DFT results

kesterite CuZn₂InS₄, elements: metals
functional: r2SCAN
ΔE for the lowest-energy site swap of two unlike atoms: 0.27 eV